Computed values

[r2SCAN] palladium rhodium iridium oxide PdRhIrO₆ in P3̄1c, #163: total DOS at the Fermi energy calculated with SOC = 0.37 per eV per atom
[r²SCAN+U] potassium calcium uranium oxide K₃Ca₂UO₆ in C2/m, #12: V/N = 16.1 Å³/atom